First-principles data

RbNaCa2AsSb in P4mm, #99 by PBEsol (remark: doubtful) -> electron effective mass 0.51 electron masses
SrAg2SiSTe3 in Cm, #8 by BEEF-vdW -> electron effective mass 0.16 electron masses
Rb2MgZnSTe2 in Cm by TASK (remark: doubtful) -> electron effective mass 0.44 electron masses
TiSiC2 in P3m1, #156 by N12 (remark: doubtful) -> electron effective mass 0.23 electron masses